Simulation summary

(101) surface of α-cristobalite SiO2 with 4.9 Q³ silanols/nm², band of the bend of OH bonded to In (mixed with the torsion of OH bonded to Si; Si-O stretch of OH bonded to In and Si; 2 modes per cell) at the reacting site before the step In-O-H* + HfCl4 → In-O-HfCl3* + HCl (earlier: InMe3 binds at O-H and loses Me as CH4, then H2O replaces the grafted group's Me with OH, releasing CH4 (twice)), lateral cell size 1.6 nm² by rev-vdW-DF2 (remark: such values missed their lab check in r2SCAN+rVV10) → ω_harm (intensity-weighted mean) 859 cm-1
ZnSe, Se-site P (P(Se)), most stable configuration of each charge state by DD-r2SCAN (remark: not checked against measurements) → algebraically smallest eigenvalue of Pij, the elastic dipole tensor, in the +1 charge state with EF at the valence-band edge (positive if the crystal expands) 1.6 eV, intermediate principal value of the elastic dipole tensor (positive = expansive) for charge state +1, Fermi level at the VBM 7.3 eV, P1 in the +1 charge state for EF = Ev (elastic dipole principal values ordered P1 ≥ P2 ≥ P3, positive for dilatation of the crystal) 10.4 eV